Calculated properties

HSE06 gives CsSnBiBr6 in P-31m a formation energy per atom of -1.07 eV atom⁻¹.

HSE06+D3 gives CS2 in P42/mnm a theoretical density of 1.361 g/cm³, a mean nearest-neighbour distance of 1.541 angstrom, an a-axis lattice constant of 5.439 angstrom, a unit cell dimension c of 6.283 angstrom and a S-site bond distance averaged over the first neighbor shell of 1.541 angstrom. In experiments on CS2 (phase not stated), the density is 1.5539 g/cm³ (157.5 K).

r2SCAN gives BaSrSn2Se4 in P2/m an a-axis lattice constant of 7.687 angstrom, a b of 4.434 angstrom, a unit cell dimension c of 7.688 angstrom, a theoretical density of 5.229 g/cm³, a mean nearest-neighbour distance of 3.096 angstrom and a conventional unit cell angle β of 109.4 °.

EAM (force field) predicts that ZrCo7 in P-6m2 has a volume of 12.2 A^3/atom.

LDA predicts that Zr4MnCu in P4/mmm has a near-Fermi-level density of states (DOS, window half-width ≈ 0.2 eV) of 1.191 states/eV per atom.

r2SCAN gives Al8PAs5Sb2 in R3m (biaxially strained by +1% in the (11-20) plane) an electron band mass of 0.35 m0.

r2SCAN gives CaCu2O3 in Pmmn (+1.5% uniaxial strain parallel to [100]) a near-Fermi-level density of states (DOS, window half-width ≈ 0.4 eV) of 0.281 states/eV per atom, a strain energy of 1.220 meV/atom and a uniaxial stress (tension positive) of 2.206 GPa.

PET-OMat-S+D3(BJ) (machine-learned potential) gives HgGa2SSe3 in P1 an incompressibility of 38 GPa.

r2SCAN gives Pb3Hg2S3Te2 in I-4m2 (in the unit cell of Cd3Hg2S3Te2) a theoretical direct band gap of 0.806 eV.

MACE-MPA-0 (machine-learned potential) gives Sc3InGaN5 in Imm2 (-4.5% biaxial strain in the (001) plane, other dimensions held) a strain energy of 77.34 meV/atom and a direction-averaged in-plane stress σip (positive for tension) of -26.91 GPa.

rVV10 predicts that CrMo7 in P4/mmm has a near-Fermi-level density of states (DOS, window half-width ≈ 0.2 eV) of 0.632 states/eV per atom.

r2SCAN gives Ru3Al5 in C2/m (in the unit cell of Ni3Al5) a near-Fermi-level density of states (DOS, window half-width ≈ 0.2 eV) of 0.469 states/eV per atom.

PBEsol gives InAl3As2P2 in P3m1 (-1.5% uniaxial strain along [11-20]) an electron band mass of 0.36 m0.

PBEsol gives RuNi3Pt2 in P3m1 a volume of 12.7 A^3/atom.

PET-OMat-S (machine-learned potential) gives Na2AgAuTe2 in Amm2 a volume of 27.6 A^3/atom.

PBEsol gives Fe5GaIn2 in P4/mmm (20 GPa) (remark: doubtful: it relaxed to a cell whose proportions differ from the given one's by over 8%) a near-Fermi-level density of states (DOS, window half-width ≈ 0.4 eV) of 1.069 states/eV per atom, a spin polarization near the Fermi level of -36.63 % and a largest local spin magnetic moment μ_spin of 2.546 μB.

SG4 predicts that WNiCu in Cmmm has a theoretical Eg of 0.00 eV.

HSE06 gives Fe2AgGa3 in P4/mmm (spin polarization neglected) a volume of 13.3 A^3/atom.

r2SCAN+D3(BJ) gives HfTaS2Se2 in C2/m (biaxially strained by -0.75% in the (100) plane) an a-axis lattice constant of 13.59 angstrom, a b of 3.504 angstrom, a unit cell dimension c of 6.102 angstrom, a theoretical density of 7.332 g/cm³, a mean nearest-neighbour distance of 2.524 angstrom and a shortest bond length from S to its first coordination sphere of 2.480 angstrom.

PET-OMat-S (machine-learned potential) predicts that TiMnPtTl in F-43m has a softest optical mode frequency at q = 0 (negative if unstable) of 99.03 cm^-1.

r2SCAN predicts that YIn2Ga2P5 in Immm has a near-Fermi-level density of states (DOS, window half-width ≈ 0.2 eV) of 0.436 states/eV per atom.

r2SCAN+rVV10 predicts that SiSe2 in P-3m1 (+1.5% biaxial strain in the (0001) plane) has an electron band mass of 0.32 m0.

vdW-DF-cx+U predicts that Ca2MnSbO6 in C2/m (remark: not the ground state) has a largest local spin magnetic moment μ_spin of 3.823 μB.

r2SCAN predicts that SnGeSi10 in P3m1 has a GH of 58.70 GPa, a modulus of elasticity (Hill average) of 143.8 GPa, an elastic stiffness c11 of 168.8 GPa, an elastic stiffness c12 of 53.02 GPa, an elastic stiffness c13 of 37.31 GPa and an elastic stiffness c33 of 192.5 GPa.

PBEsol predicts that CrAl12 in Im-3 has a Poisson's ratio (Hill) of 0.239, a polycrystalline longitudinal elastic wave velocity vl of 7.604 km s⁻¹, a transverse wave speed cT in a polycrystalline solid of 4.454 km s⁻¹ and a Debye temperature from elastic constants of 584.1 K.

mBEEF gives Hf2VCr2N5 in R3m a near-Fermi-level density of states (DOS, window half-width ≈ 0.2 eV) of 0.475 states/eV per atom, a spin polarization near the Fermi level of 35.09 % and a largest local spin magnetic moment μ_spin of 2.296 μB.

SevenNet-l3i5 (machine-learned potential) gives MnIrP in P-62m a formation energy per atom of -0.40 eV atom⁻¹.

r2SCAN gives Sc2BiSe in Pmmn a formation energy per atom of -1.30 eV atom⁻¹.

r2SCAN predicts that HfTiSi4 in F222 (biaxially strained by +2.4% in the (001) plane) has a near-Fermi-level density of states (DOS, window half-width ≈ 0.2 eV) of 0.334 states/eV per atom and a direction-averaged in-plane stress σip (positive for tension) of 6.525 GPa.

MS2 gives Ba4O3 in R-3m (4 GPa) a near-Fermi-level density of states (DOS, window half-width ≈ 0.2 eV) of 0.348 states/eV per atom.

AM05 gives MnPt2Ga in Fm-3m a near-Fermi-level density of states (DOS, window half-width ≈ 0.2 eV) of 0.515 states/eV per atom, a ⟨vF⟩ of 6.260 10⁵ m/s, a spin polarization near the Fermi level of -18.17 % and a largest local spin magnetic moment μ_spin of 3.737 μB.

WC predicts that scandium disilicide in Fm-3m has a near-Fermi-level density of states (DOS, window half-width ≈ 0.2 eV) of 0.524 states/eV per atom and a ⟨vF⟩ of 7.224 10⁵ m/s.